DFT results

When NH4In4IBr4 (space group Cm) is calculated with r²SCAN+rVV10, the density ρ is 4.56 g/cm^3, the decomposition energy (negative if stable) is 35 meV per atom and the atomisation energy per atom is 2.91 eV atom⁻¹. When Sn12AgPd11Mg9Li15 (space group P3m1) is calculated with r²SCAN+rVV10, the density ρ is 6.31 g/cm^3, the decomposition energy (negative if stable) is 0 meV per atom, the atomisation energy per atom is 3.37 eV atom⁻¹ and the DOS at E_F is 0.28 per eV per atom. We ran r²SCAN on ordered Gd2W1.75Mo1.25O12 (space group P1) and found that its density ρ is 4.03 g/cm^3, its decomposition energy (negative if stable) is 31 meV per atom and its atomisation energy per atom is 6.46 eV atom⁻¹. We ran r²SCAN+U on barium calcium molybdenum oxide (Ba2CaMoO6) (space group I4/m) and found that its density ρ is 5.70 g/cm^3 and its decomposition energy (negative if stable) is -49 meV per atom. When intermetallic Rh7Ag2In8 (space group I4/mmm) is calculated with GGA-PBEsol, the density ρ is 10.93 g/cm^3, the decomposition energy (negative if stable) is 20 meV per atom and the DOS at E_F is 0.39 per eV per atom. We ran r²SCAN on intermetallic Zn3GaAl4 (space group R-3m) and found that its density ρ is 4.99 g/cm^3, its decomposition energy (negative if stable) is 44 meV per atom, its atomisation energy per atom is 2.66 eV atom⁻¹ and its DOS at E_F is 0.36 per eV per atom. When Hf2IrAl3 (space group P63/mmc) is calculated with GGA-PBEsol, the density ρ is 10.64 g/cm^3, the decomposition energy (negative if stable) is -15 meV per atom and the DOS at E_F is 1.14 per eV per atom. We ran r²SCAN on Zn3LaSrNaO6 (space group P212121) and found that its density ρ is 5.64 g/cm^3, its decomposition energy (negative if stable) is 27 meV per atom and its atomisation energy per atom is 4.61 eV atom⁻¹. When Lu3CaCO3 (space group Pmmm) is calculated with r²SCAN, the density ρ is 9.56 g/cm^3, the decomposition energy (negative if stable) is 5 meV per atom, the atomisation energy per atom is 6.48 eV atom⁻¹ and the DOS at E_F is 0.16 per eV per atom. We ran r²SCAN on Hf8C2O (space group C2/m) and found that its density ρ is 12.81 g/cm^3, its decomposition energy (negative if stable) is 84 meV per atom, its atomisation energy per atom is 7.15 eV atom⁻¹ and its DOS at E_F is 0.37 per eV per atom. When magnesium hafnium nitride (MgHf2N3) (space group Pnma) is calculated with r²SCAN, the density ρ is 10.46 g/cm^3, the decomposition energy (negative if stable) is 5 meV per atom, the atomisation energy per atom is 6.57 eV atom⁻¹ and the DOS at E_F is 0.15 per eV per atom. When CdSb2Br2 (space group R-3m) is calculated with r²SCAN+D4, the density ρ is 5.21 g/cm^3 and the decomposition energy (negative if stable) is 37 meV per atom.